{"compound": "Sr2CrTaO6", "space_group": "I4/m", "system": "Na on the Sr site (NaSr), 1 in 8", "method": "PBEsol", "remark": "not the ground state", "calculated widest band gap in the vicinity of the Fermi level [eV]": 0.652, "calculated E_gap (HOMO-LUMO) [eV]": 0.000}